We ran PET-OMat-S (machine-learned potential) on In2B4PSb5 (#8) and found that its θD from elastic constants is 302.2 K. When BaHfTa2O8 (#164) is calculated with r2SCAN meta-GGA, the θD from elastic constants is 257.8 K.